When Ca$_\text{Al}$ in InAl$_{7}$N$_{8}$ (space group Cm, monoclinic) (chemically ordered alloy, 2a site, 4 N neighbors, mean bond length 1.91 Å) is calculated with r2SCAN with HSE06 band edges + a polaron self-interaction correction (remark: such peaks were too low in GaN; this method missed its lab check on levels), the emission peak if radiative (electron capture at charge 0) is 2.73 eV.

When the reaction Ru(EtCp)(NC4H4) → RuC11H13N(H)* (in which the surface's O-H bond parts, with what it took from the surface in brackets; Ru(EtCp)(NC4H4) = (ethylcyclopentadienyl)(pyrrolyl)ruthenium) on amorphous WO$_{3}$ with 4.1 OH/nm² (model of the native oxide on W) (1.46 nm² surface unit cell, gas-phase pressure of 10 Pa) is calculated with transition-state theory on r2SCAN+rVV10 (remark: this method missed its lab check on sticking probabilities; no saddle was found; one patch of a glass that a learned potential made; the product can fall back, so it assumes a further step that takes 1 s), the log10 of the net rate per site in s⁻¹, ignoring competing reactions (150 °C) is 2.7, the log10 of the net rate per site in s⁻¹, ignoring competing reactions (250 °C) is -0.6, the log10 of the net rate per site in s⁻¹, ignoring competing reactions (350 °C) is -2.8 and the log10 of the net rate per site in s⁻¹, ignoring competing reactions (450 °C) is -4.4.

When the Mg$_\text{Zr}$–Va$_\text{O}$ pair in monoclinic ZrO$_{2}$ (space group P2$_{1}$/c, monoclinic) (most stable geometry for each charge state) is calculated with r²SCAN (remark: not checked against measurements), the relaxation volume (charge 0) is -1.0 Å³, the slope of the formation energy with tensile biaxial strain in the (001) plane (charge 0) is 56 meV/% and the slope of the formation energy with tensile strain under uniaxial stress along [100] (charge 0) is -22 meV/%.

When the gas-phase reaction Zr(OEt)4 + NH3 → Zr(NH2)(OEt)3 + EtOH is calculated with ωB97M(2)//PBE0-D3(BJ) (remark: not checked against measurements; the saddle lies below the separated products; the barrier from the reactants' complex may be much higher), the activation enthalpy at 298 K (one step, from separated reactants) is 38.8 kJ/mol.

We ran LAK on r2SCAN geometries on an O atom (bonded to 3 In at 2.01 to 2.15 Å) in amorphous InGaZnO_x (In/Ga/Zn molar ratio 2/1/2) (non-defective cell, melt-quench realization 4) (remark: such values missed their lab check; a learned potential made the glass) and found that its quadrupole coupling C_Q of ¹⁷O is 4.22 MHz.

When gaseous TaI5 (name: tantalum pentaiodide) is calculated with ωB97M-V without VV10//ωB97X-D3(BJ) (remark: not checked against measurements), the mean static electronic polarizability is 34.1 Å³.

We ran r2SCAN+rVV10 on a surface O atom (bonded to Si, and to Hf of the adsorbate; 3.3 Å below the adsorbate-free surface's top heavy atom) beside the adsorbed product of the step O-H* + HfCl4 → O-HfCl3* + HCl on α-cristobalite SiO$_{2}$ (101) with a trimethylsiloxy grafting density of 2.4 nm⁻² and a surface OH density of 2.4 nm⁻² (θ = 0.61 nm⁻²) (remark: one of several forms of this termination; the product may have lower forms) and found that its bond length O-Si is 1.63 Å and its bond length O-Hf (to the adsorbate) is 1.91 Å.

When the transition state of the gas-phase ligand exchange Rh(CH2CHCH2)(CO)2 + BH3 → RhH(CO)2 + BH2CH2CHCH2 (singlet path, step 2 of 2) is calculated with ωB97X-D3(BJ), the B-C distance (bond that the reaction forms) is 1.60 Å and the B-C Mayer bond order (bond that the reaction forms) is 1.01.

We ran r2SCAN (VASP) on Y_Au at the ISF on the (111) plane in Au (space group Fm-3m, cubic) (relative to the bulk site) (remark: not checked against measurements) and found that its site energy (1.2 Å from the fault's middle, in hexagonal stacking) is -0.032 eV, its site energy (3.6 Å from the fault's middle, in cubic stacking) is -0.026 eV, its site energy (6.0 Å from the fault's middle, in cubic stacking) is 0.001 eV and its site energy (10.7 Å from the fault's middle, in cubic stacking) is 0.002 eV.

We ran LAK on r2SCAN geometries on an O atom (bonded to 1 In and 3 Zn at 1.96 to 2.22 Å) in amorphous InGaZnO_x (In/Ga/Zn molar ratio 1/1/4) (non-defective cell, melt-quench realization 2) (remark: such values missed their lab check; a learned potential made the glass) and found that its quadrupole coupling C_Q of ¹⁷O is -2.83 MHz.

We ran HSE06 on r2SCAN geometries on an O atom (bonded to 2 In and 2 Ga at 1.87 to 2.33 Å) in amorphous In-Ga oxide (In:Ga = 1:1) (defect-free, quenched sample 4) (remark: such values missed their lab check; a learned potential made the glass) and found that its quadrupole coupling C_Q of ¹⁷O is -2.44 MHz.

When a Ga atom (neighbours O at 1.89, 1.92, 1.95, 2.00 and 2.11 Å; nearest metal Zn at 2.81 Å; 4.25 Å from the defect) at interstitial H (charge 0; as H on metal; nearest metals Zn at 1.7 Å, Zn at 1.9 Å, Zn at 2.7 Å, In at 3.0 Å and Zn at 3.1 Å) in amorphous In-Ga-Zn oxide (In:Ga:Zn = 3:1:2) is calculated with HSE06 on r2SCAN geometries (remark: a learned potential made the glass; the structure isn't a minimum in HSE06; this form is never the stable one in HSE06), the net s spin on the atom (in its PAW sphere) is 0.001 electrons, the net p spin on the atom (in its PAW sphere) is 0.003 electrons and the net d spin on the atom (in its PAW sphere) is 0.002 electrons.

We ran harmonic transition-state theory on rev-vdW-DF2 on the reaction Ir(CH3C(O)CC(CH3)O)(C2H4)2* → Ir(C2H4)2* + CH3C(O)CC(CH3)O* on Ir(211) (remark: this method missed its lab check on barriers) and found that its log10 of the forward rate constant in s⁻¹ (200 °C) is 10.4, its log10 of the forward rate constant in s⁻¹ (300 °C) is 10.9, its log10 of the forward rate constant in s⁻¹ (400 °C) is 11.3 and its log10 of the backward rate constant in s⁻¹ (300 °C, per site at unit coverages) is 1.5.

When a free-standing HfO$_{2}$ slab (parent phase: polar orthorhombic Pca21, orientation: (001), cation layers: 6) (polar c axis, 1×2 cell, 2 OH⁻ on the P+ face and 2 H⁺ on the P− face, 2 Lu_Hf + 1 V_O per 52 Å² cell, Lu in the outermost cation layer of the P− face) is calculated with PBEsol on r2SCAN+rVV10 geometries (remark: the same calculation in r2SCAN+rVV10 missed its lab check), the segregation energy from the film's middle (negative if favorable) is -0.093 eV per Lu.

We ran r²SCAN on a suspended (110)-oriented film, 0.45 nm in thickness, of W (space group Im-3m, cubic) (2-atomic-layer film with current flowing along [001] at 300 K) (remark: not checked against measurements) and found that its ballistic conductance per width (Fermi level shifted by -0.2 eV) is 8.48 G₀/nm, its ballistic conductance per width (Fermi level shifted by -0.1 eV) is 8.76 G₀/nm, its ballistic conductance per width (Fermi level shifted by +0.1 eV) is 8.74 G₀/nm and its ballistic conductance per width (Fermi level shifted by +0.2 eV) is 8.84 G₀/nm.

We ran r2SCAN+rVV10 on the clean Cu(111) surface after uptake of 9.1 I atoms/nm² (lateral cell area of 0.66 nm²) (remark: a rebuilt layer, which a real surface needn't reach) and found that its mean Bader charge before the modification (lifted surface Cu bonded to 3 I of the added atoms) is -0.03 e and its mean Bader charge after the modification (lifted surface Cu bonded to 3 I of the added atoms) is 0.42 e.